DFT results

| formula | symmetry | case | functional | remark | result |
|---|---|---|---|---|---|
| HfZr2TiO8 | Cm | - | HSE06 hybrid DFT | - | calculated widest band gap in the vicinity of the Fermi level 4.476 eV; calculated HOMO-LUMO energy gap ΔEHL 4.476 eV |
| In3AlAs4 | #6 | - | DFT (PBEsol) | - | V/N 26.8 Å3/atom |
| Hf2TiN3 (001) surface | #71 | slab thickness = 9.4 Å | DFT (PBE) | - | calculated band gap Eg 0.00 eV |
| LiH | Fm-3m | Ga substituting for Li, 1 in 27 | SevenNet-l3i5 (machine-learned potential) | - | substitution energy E_sub 1.93 eV |
| Pt2Ga3 | - | slab model of the (0001) surface, t ≈ 10 Å, outermost Ga atoms replaced with In | DFT (PBE) | - | WF 3.56 eV |
| SrInAl2As | #156 | - | LAK | - | density of electronic states g(E) within roughly 0.4 eV on either side of the Fermi level 0.333 states/eV per atom |
| Ti4Al3Si4Ge | #5 | - | r2SCAN meta-GGA | - | ρ_calc 4.182 g/cm3; mean distance to the closest neighbouring atom 2.588 angstrom; a-axis lattice constant 8.796 angstrom; cell parameter along the b axis 8.395 angstrom; cell length c 4.919 angstrom; conventional unit cell angle β 90.40 degrees |
| Ti2CO | R-3m | N substituting for C, 1 in 7 | PET-MAD-S 1.6 (machine-learned potential) | - | substitution energy E_sub -1.45 eV |
| AlGa5As6 | Cm | (010) surface, 18.3 Å film | r2SCAN meta-GGA | - | calculated band gap Eg 1.21 eV |
| BiSbTe3 | - | point defect Sn_Sb in a sheet, 1 out of 4 | PBE+rVV10L | doubtful: the moment doesn't fit the electron count, so bands are partly filled on this k-mesh | calculated widest band gap in the vicinity of the Fermi level 0.494 eV; calculated HOMO-LUMO energy gap ΔEHL 0.000 eV |
| MoMn (010) surface | #65 | slab thickness = 6.4 Å | DFT (PBEsol) | doubtful | mean distance to the closest neighbouring atom 2.515 angstrom; film thickness (nucleus to nucleus) 4.255 angstrom; minimum distance between any two atoms 2.481 angstrom |
| SiGeO4 | #109 | - | HSE06@PBE | - | calculated band gap Eg 5.12 eV |
| Al2TeSe | - | point defect Bi_Se in a sheet, 1 out of 9 | PBE0@PBE | doubtful | calculated widest band gap in the vicinity of the Fermi level 1.403 eV |
| HfSn2S2Se4 | #8 | - | PBE+D3(BJ) | - | conduction-band effective mass 1.14 m0 |
| In4AlP3Sb2 | Cm | (010) surface, 6.4 Å film | DFT (PBEsol) | - | mean distance to the closest neighbouring atom 2.527 angstrom; film thickness (nucleus to nucleus) 5.240 angstrom; minimum distance between any two atoms 2.328 angstrom |
| W3GeSi5 (100) surface | #42 | slab thickness = 6.8 Å | DFT (PBEsol) | - | surface energy γ 2.41 J/m² |